DFT results

tetragonal U2RuC2 in #139 was studied in r²SCAN, where its crystal density equals 13.40 g/cc, its energy relative to the most stable decomposition products equals -41 meV atom⁻¹, its cohesive energy equals 6.82 eV per atom and its electronic density of states at the Fermi level N(E_F) equals 0.43 per eV per atom.

tetragonal Sr2RuNbO6 in #87 was studied in r²SCAN, where its crystal density equals 6.15 g/cc, its energy relative to the most stable decomposition products equals 7 meV atom⁻¹, its cohesive energy equals 6.01 eV per atom and its electronic density of states at the Fermi level N(E_F) equals 0.33 per eV per atom.

Within HSE, tetragonal LaAgOTe in #129 is found to have a calculated bandgap energy of 2.47 eV.

Co on Zn's site in ZnInGaO4 in R3m was studied in r²SCAN, against HSE06's band edges, where its donor ionization energy equals 1.03 eV, its distance of the deepest charge transition level from the closer band edge equals 1.03 eV, its defect emission peak energy equals 1.23 eV and its classical capture barrier equals 0.50 eV.

orthorhombic NaTmTi2O6 in #31 was studied in HSE06+D3, where its crystal density equals 6.10 g/cc and its energy relative to the most stable decomposition products equals -6 meV atom⁻¹.

Within r²SCAN, against HSE06's band edges, a tin atom occupying a phosphorus lattice site (Sn_{P}) in epsilon-VO(PO4) in #9 is found to have a donor ionization energy of 2.09 eV, an acceptor transition level relative to the valence band maximum of 1.22 eV and a distance of the deepest charge transition level from the closer band edge of 1.22 eV.

rhombohedral UZrC2 in #166 was studied in LDA, where its bulk modulus equals 223 GPa.

Within r²SCAN, the monoclinic HfTa5C5 (10-1) surface in #8 is found to have a surface energy σ of 2.10 J/m2.

the tetragonal Th2Ge (332) surface in #140 was studied in r²SCAN, where its surface energy σ equals 1.34 J/m2.

tetragonal ZrTaSb in #139 was studied in GGA-PBEsol, where its crystal density equals 10.62 g/cc, its energy relative to the most stable decomposition products equals 30 meV atom⁻¹ and its electronic density of states at the Fermi level N(E_F) equals 0.48 per eV per atom.

Within r²SCAN+rVV10, the trigonal Y2O2Se (0001) surface in #164 is found to have an ionisation potential from a semi-local functional of 4.80 eV and an electron affinity (semilocal DFT) of 2.26 eV.

Within HSE, cubic NaYOsH6 in #216 is found to have a calculated bandgap energy of 4.08 eV.

A hydrogen interstitial defect (H_{i}) in cinnabar-type HgSe was studied in r²SCAN+rVV10, against HSE06's band edges, where its distance of the deepest charge transition level from the closer band edge equals 0.07 eV, its donor ionization energy equals 0.07 eV and its acceptor transition level relative to the valence band maximum equals 1.35 eV.

the tetragonal TaMo4Si3 (101) surface in #140 was studied in r²SCAN, where its surface energy σ equals 2.28 J/m2.

tetragonal Co11Ga24P in #139 was studied in r²SCAN, where its enthalpy of formation equals -0.13 eV per atom.

monoclinic Th4As3S in #13 was studied in r²SCAN, where its shear modulus μ equals 48 GPa and its Young's modulus E equals 125 GPa.

Within r²SCAN+D4, YInSe3 in R3m is found to have a magnetization M of 0.00 μB/atom.

Within r²SCAN, against HSE06's band edges, Ir on Bi's site in Ba2ErBiO6 in C2/m (remark: 4f levels left out) is found to have a donor ionization energy of 1.44 eV, an acceptor transition level relative to the valence band maximum of 2.85 eV and a distance of the deepest charge transition level from the closer band edge of 1.44 eV.

Within GGA-PBEsol, monoclinic ZrTi5C3 in #12 is found to have a shear modulus μ of 101 GPa and a Young's modulus E of 258 GPa.

Within HSE, Cu2WO4 in P-1 is found to have an enthalpy of formation of -1.39 eV per atom.

monoclinic As4S5 in #11 was studied in HSE, where its calculated bandgap energy equals 2.52 eV.

Within r²SCAN, the triclinic Gd8Al7SiO24 (201) surface in #2 (remark: perhaps lowered by a distortion) is found to have a surface energy σ of 1.45 J/m2.

Within r²SCAN, Zr15NbO32 in P1 is found to have a shear modulus μ of 91 GPa and a Young's modulus E of 237 GPa.

Experimentally, InAs (F-43m) has a band gap of 0.36 eV (cubic, 300 K). Within HSE, zinc-blende InAs in #216 is found to have a calculated bandgap energy of 0.35 eV.